First-principles data

[r2SCAN] V3CoIr6 in P21/m: ρλ along the worst axis = 23.5 ×10⁻¹⁶ Ω m², transport spin polarization Pt = -10 %
[r2SCAN] Zr2TaZn in Pmmm: ρλ along the worst axis = 18.7 ×10⁻¹⁶ Ω m²